Task: estimate the PBEsol ΔSCF on r2SCAN+rVV10 geometries result for a C atom (in CH3AlCl; bonded to 3 H and Al) of reacted AlMe2Cl (split into CH3AlCl2 (with Cl from the slab, on Cl) and CH3 (on Si)) on SiO₂(101) (α-cristobalite, 4.9 Cl nm⁻²) (surface concentration Γ = 0.61 nm⁻²) (remark: not checked against measurements; other products may be lower).
Answer: core-level C 1s binding-energy shift (relative to C bonded to 3 H and Al in gaseous AlMe2Cl) -0.84 eV

Q: What does r2SCAN ΔSCF on r2SCAN+rVV10 geometries give for a C atom (in C3H9Si; bonded to 3 H and Si; C-Si 1.85 Å; one of 2 alike) of reacted SiMe3Cl (split into C3H9Si (on O) and Cl (on Hf)) on bare, unpassivated amorphous HfO₂ (surface concentration Γ = 0.84 nm⁻²) (remark: not checked against measurements; one small patch, and a learned potential made the glass; other products may be lower)?
A: The core-level C 1s binding-energy shift (relative to C bonded to 3 H and Si in gaseous SiMe3Cl) is -1.15 eV, the initial-state part of the C 1s shift (relative to C bonded to 3 H and Si in gaseous SiMe3Cl) is -0.05 eV and the final-state (screening) part of the C 1s shift (relative to C bonded to 3 H and Si in gaseous SiMe3Cl) is -1.10 eV.

Q: What does PBEsol ΔSCF on r2SCAN+rVV10 geometries give for a C atom (in CH3; bonded to 3 H, and to 3 Ru of the surface; one of 3 alike) of the adsorbed product of the step AlMe2* → AlMe* + Me* (earlier: AlMe3 monomer dissociates at its bond to Me) on uncovered (0001) face of ruthenium (surface concentration Γ = 0.99 nm⁻²) (remark: not checked against measurements; one Me had left the Al atom beforehand, which the equation doesn't show; the product may have lower forms)?
A: The core-level C 1s binding-energy shift (relative to C bonded to 3 H and Al in gaseous AlMe3, after adding the adsorbate-free surface's work function) is -0.02 eV.

Q: What does r2SCAN ΔSCF on r2SCAN+rVV10 geometries give for a C atom (bonded to H and 2 C; C-C 1.38 to 1.39 Å; one of 2 alike) of intact adsorbed pyridine on bare, unpassivated amorphous Al₂O₃ (surface concentration Γ = 0.90 nm⁻²) (remark: not checked against measurements; one small patch, and a learned potential made the glass; a bond of the surface opens; less sure, as electrons probably drifted into a level that the hole pulls down)?
A: The core-level C 1s binding-energy shift (relative to C bonded to H and 2 C in gaseous pyridine, the lower in binding energy of 2 such) is 1.31 eV, the initial-state part of the C 1s shift (relative to C bonded to H and 2 C in gaseous pyridine, the lower in binding energy of 2 such) is 2.17 eV and the final-state (screening) part of the C 1s shift (relative to C bonded to H and 2 C in gaseous pyridine, the lower in binding energy of 2 such) is -0.86 eV.